Simulation summary

At the ensemble Monte Carlo (on r2SCAN's valleys corrected by HSE06) level, tetragonal ordered Mg0.5Hg0.5Se in I-42d (bands: hse06, direction: fastest, kelvin: 300, field: 100, length: 50) shows a mean velocity of electrons over their first 50 nm at 100 kV/cm of 2.72 10⁷ cm/s and an electron mobility along the field by Monte Carlo of 460 cm²/(V s).
According to DFT-r2SCAN, rhombohedral Ru2SrO8 in R-3 has a least plasma energy over polarisations of 0.60 eV, a ratio of the second-greatest to the greatest of the three principal plasma energies of 1, a share of sunlight that a flat surface absorbs of 82 %, a transmittance of daylight through a film 10 nm thick of 86 %, a plasmonic quality −ε1/ε2 at 633 nm of 0.00 and a reflectance at 633 nm of 18 %.